Within r2SCAN meta-GGA, LiCaNiH6 in F-43m (no spin) is found to have a formation energy per atom of -0.38 eV per atom.
YCoAl in Cmcm (no spin) was studied in r2SCAN meta-GGA, where its volume per atom equals 17.2 Å3/atom.